Computed values

1. Mo(CH<sub>2</sub>CHCH<sub>2</sub>)<sub>4</sub> + Si<sub>2</sub>H<sub>6</sub> → Mo(CH<sub>2</sub>CHCH<sub>2</sub>)<sub>3</sub>(SiH<sub>3</sub>) + SiH<sub>3</sub>CH<sub>2</sub>CHCH<sub>2</sub> silylation transition state in the gas phase, reaction path with spin multiplicity 1: ωB97X-D3(BJ) MBO(C–Si) for the longer additional inter-reactant bond 0.18, Σq_Hirshfeld (atoms of reactant 1) 0.24 e